First-principles data

Formula	Space group	Case	Functional	Remark	Result
ZnInGaO4	R3m	Ti on Zn's site, ordered model, charge +2, no free-carrier scattering, 1e20 defects/cm³	HSE06 (partly with r²SCAN force constants) + T-matrix and Boltzmann transport	the same calculation in r2SCAN missed its lab check on dopants that give free carriers; the defect's scattering is probably a little low; the real, disordered material conducts heat much less well	avg. phonon-defect relaxation rate 1/τ_def (f = 0.5 THz) 0.013 ns⁻¹; avg. phonon-defect relaxation rate 1/τ_def (f = 1 THz) 0.31 ns⁻¹
4H-SiC	-	Ta-on-C substitution, 4H polytype, quasi-cubic (k) C site, charge +3, Ta relaxed off the site, like an interstitial beside a vacancy, no free-carrier scattering, 1e20 defects/cm³	PBEsol (partly with r²SCAN force constants) + T-matrix and Boltzmann transport	the same calculation in r2SCAN missed its lab check on dopants that give free carriers; the defect's scattering is probably a little low; from a small supercell, whose images affect the defect strongly	avg. phonon-defect relaxation rate 1/τ_def (f = 2 THz) 6.6 ns⁻¹; avg. phonon-defect relaxation rate 1/τ_def (f = 3 THz) 240 ns⁻¹; avg. phonon-defect relaxation rate 1/τ_def (f = 4 THz) 580 ns⁻¹; avg. phonon-defect relaxation rate 1/τ_def (f = 6 THz) 290 ns⁻¹; avg. phonon-defect relaxation rate 1/τ_def (f = 8 THz) 210 ns⁻¹; avg. phonon-defect relaxation rate 1/τ_def (f = 12 THz) 240 ns⁻¹
zincite (ZnO)	-	As interstitial, charge +3, no free-carrier scattering, 1e20 defects/cm³	r²SCAN + T-matrix and Boltzmann transport	this method missed its lab check on dopants that give free carriers; the defect's scattering is probably a little low; its structure depends on the supercell's size	avg. phonon-defect relaxation rate 1/τ_def (f = 1.5 THz) 120 ns⁻¹; avg. phonon-defect relaxation rate 1/τ_def (f = 2 THz) 56 ns⁻¹; avg. phonon-defect relaxation rate 1/τ_def (f = 3 THz) 160 ns⁻¹; avg. phonon-defect relaxation rate 1/τ_def (f = 4 THz) 160 ns⁻¹